Computed values

With r2SCAN+SOC, we obtain for a V_S⁰ center (next to 2 In and 2 Sc) in In2ScS4 (space group Imma, #74) (relative to the pure elements, supercell of 28 atoms) a ΔE_f of 1.94 eV.

With r2SCAN, we obtain for the (11-20) face of In4CuPt2 (space group R-3m, #166) (10.7 Å thick) a calculated band gap of 0.00 eV.

With PBEsol, we obtain for a Pb_Ba center in rhombohedral barium carbodiimide (on 1 of 12 sublattice sites) a substitution energy of 3.85 eV.

Calculations on a Mn_Ru center (site 2 of 2) in 6H-barium ruthenium trioxide (on 1 of 6 sublattice sites) with PBEsol (remark: doubtful: the run may have ended in a false, metastable or unconverged electronic or spin state) yield an electron spin polarization in an energy window around E_F of -6.20 % and a total magnetization of the cell of 0.843 μB.

Calculations on the (100) face of Al2NiNb (space group I-4m2, #119) (3.8 Å thick) with MS1 (remark: doubtful: it includes the strain energy of another functional's geometry) yield a surface energy σ of 1.83 J m⁻².

Calculations on a Nb_Zr center in ZrTi2CrN4 (space group P4/mmm, #123) (on 1 of 4 sublattice sites) with PBEsol (remark: doubtful) yield a total magnetization of the cell of 9.85 μB.

Calculations on Al3Rh (space group P63/mmc, #194) with r2SCAN+D3(BJ) yield an average volume per atom of 15.0 Å^3/atom.

With r2SCAN+SOC, we obtain for the (001) face of MoTi4C4 (space group I4/m, #87) (4.3 Å thick) a density of electronic states g(E) within roughly 0.2 eV on either side of the Fermi level of 0.244 states/eV per atom.

With r2SCAN, we obtain for the (010) face of Al2GaP3 (space group Cmc21, #36) (10.0 Å thick) an electron affinity (EA) of 3.63 eV.

With optB88-vdW, we obtain for a Ta_V center in V2ZrB2 (space group I4/mmm, #139) (on 1 of 10 sublattice sites) a density of electronic states g(E) within roughly 0.4 eV on either side of the Fermi level of 0.524 states/eV per atom.

Calculations on a V_H⁰ center in Na2HOBr (space group P21/m, #11) (relative to the pure elements, supercell of 30 atoms) with HSE06 (remark: doubtful: it includes the strain energy of another functional's geometry) yield a ΔE_f of 2.87 eV.

With r2SCAN, we obtain for the (110) face of TlPS3 (space group Immm, #71) (10.2 Å thick) an electron affinity (EA) of 3.77 eV.